| crystal | case | functional | remark | result |
|---|---|---|---|---|
| gaseous ScCp2H | name: bis(cyclopentadienyl)hydridoscandium | ωB97M-V without VV10//ωB97X-D3(BJ) | - | electric dipole moment 2.00 D |
| adsorbed Cl atom on an isolated WS$_{2}$ monolayer (2H polytype) with both in-plane lattice constants expanded by 2% | - | r²SCAN+rVV10 | such values missed their lab check | (+1/0) charge transition level above the VBM -0.05 eV; (+1/0) charge transition level below the CBM 1.52 eV; ε(+1/0) vs. vacuum -5.86 eV; (0/-1) charge transition level above the VBM 0.96 eV; (0/-1) charge transition level below the CBM 0.51 eV; ε(0/-1) vs. vacuum -4.86 eV |
| rocksalt-structured AlN with 8.33% of its cation sites taken by Ga and 8.33% by La | stress-free, one quasi-random Al40Ga4La4N48 cell | r2SCAN | not checked against measurements | lattice constant a 4.220 Å |
| H$_{2}$* → 2 H* on Me-amd-precovered Rh(111) (2.5 Me-amd nm⁻²) | 1.57 nm² cell, Me-amd: N,N'-dimethylacetamidinate | harmonic transition-state theory on rev-vdW-DF2 | this method missed its lab check on clean surfaces' barriers | log10 k$_{b}$ (s⁻¹ per site, unit coverages) at 300 °C 7.6; log₁₀ of the reaction probability per gas-surface collision at 300 °C, without blocking by the layer 0.0 |
| the reaction CHCOH* → CHCO* + H* on Al/Ru-terminated RuAl(110) | - | rev-vdW-DF2 | not checked against measurements | Δ$_{r}$E for separately adsorbed species -0.39 eV |
| polar o-HfO$_{2}$ with 6.25% of the cations replaced by La and 1.56% of the O sites left vacant as compensation | (001) film at -2% biaxial strain, one quasi-random Hf30La2O63 cell, lowest unconstrained path found for polarization reversal in 32 formula units | r2SCAN | not checked against measurements | ferroelectric switching barrier 30.2 meV per formula unit |
| β-Si$_{3}$N$_{4}$(0001) with surface densities of 6.0 nm⁻² for NH$_{2}$ and 6.0 nm⁻² for NH | band of the symmetric C-H stretch of CH2 bonded to two C (one mode per cell) at the reacting site after the step N-H* + Si(nPr)(OMe)3 → N-Si(nPr)(OMe)2* + MeOH, 1.5 nm² cell | PBEsol | not checked against measurements; the product may have lower forms; rough, from few k-points | IR band intensity per simulation cell (sum over both field directions parallel to the surface) 25 km/mol |
| gas-phase ligand exchange Rh(acac)(cod) + AlCl3 → Rh(cod)Cl + Al(acac)Cl2 | acac: acetylacetonate, cod: 1,5-cyclooctadiene | PBE0-D3(BJ)//ωB97X-D3(BJ) | not checked against measurements | 298 K reaction enthalpy -91.2 kJ/mol |